Calculated properties

## SiH3Cl adsorbed on Ni/Si-terminated NiSi(010) (axes b < a < c)
rev-vdW-DF2 results
remark: some starts fell apart, so it may be short-lived
nearest surface Ni distance from adsorbate Si: 2.28 Å
nearest surface Ni distance from adsorbate H: 1.60 Å
max. Si-H bond length (adsorbate): 1.71 Å
d(Si–Cl) in the adsorbate: 2.10 Å

## SiH₂I adsorbed on Ni-terminated δ-Ni₂Si(100) (axes b < a < c)
rev-vdW-DF2 results
remark: a pose with a barely broken bond is lower; some starts fell apart, so it may be short-lived
nearest surface Ni distance from adsorbate Si: 2.23 Å
nearest surface Ni distance from adsorbate H: 1.61 Å
nearest surface Ni distance from adsorbate I: 2.54 Å
max. Si-H bond length (adsorbate): 1.68 Å
d(Si–I) in the adsorbate: 2.73 Å